Simulation summary

## zinc-blende SiGe [F-43m, #216], Tc atom occupying a Si lattice site, an ordered alloy, charge 0, spin 1/2, about D2d symmetry, nucleus: Tc with 4 Ge at 2.42 to 2.43 Å, part of the defect and with the most spin
r2SCAN on HSE06 geometries results
remark: transition-metal guests' couplings missed their lab check; the orbital term is left out, and may be large
isotropic ⁹⁹Tc hyperfine coupling a: -164 MHz
axial ⁹⁹Tc hyperfine coupling b (A∥ = a + 2b): 78.5 MHz

## 2H-aluminum nitride, Tc atom occupying an Al lattice site, charge -2, spin 2, about Cs symmetry, nucleus: Tc with 4 N at 2.13 to 2.28 Å, part of the defect and with the most spin
PBEsol on HSE06 geometries results
remark: transition-metal guests' couplings missed their lab check; the orbital term is left out, and may be large
isotropic ⁹⁹Tc hyperfine coupling a: -47.2 MHz
axial ⁹⁹Tc hyperfine coupling b (A∥ = a + 2b): 23.7 MHz